Simulation summary

crystal & method & specific interfacial energy [J/m2] \\
\hline
ScSn2 on β-Ga2O3(100) & r2SCAN meta-GGA & -3.64 \\
interface between LaSn3 and H-terminated diamond(100) & r2SCAN meta-GGA & 0.65 \\
interface between ErPt2 and CdZnTe2(110) & r2SCAN meta-GGA & 0.26 \\
ZrOs on AlP(001) & r2SCAN meta-GGA & 0.78 \\
interface between TaCr2 and Ga2AsSb(110) & r2SCAN meta-GGA & 0.98 \\
Ca5Si3 on Si(111), with segregated In & r2SCAN meta-GGA & 0.33 \\
interface between VSb2 and 4H-SiC(000-1) & r2SCAN meta-GGA & 1.82 \\
interface between Y5Sn3 and ZnO(000-1) & r2SCAN meta-GGA & -4.52 \\
HfSn on InAs(110) & r2SCAN meta-GGA & 0.22 \\
WSi2 on AlGaSb2(001) & r2SCAN meta-GGA & 2.20 \\
interface between YGe and diamond(100) & r2SCAN meta-GGA & 3.77 \\
Sr5Si3 on Si(001), with segregated In & r2SCAN meta-GGA & 0.16 \\
interface between Gd5Si3 and 4H-SiC(0001) & r2SCAN meta-GGA & 1.51 \\
interface between LaPt5 and AlGaAs2(001) & r2SCAN meta-GGA & 0.37 \\
VPd3 on SiGe(001) & r2SCAN meta-GGA & -0.45 \\
interface between NiAl and GaP(100) & r2SCAN meta-GGA & 1.29 \\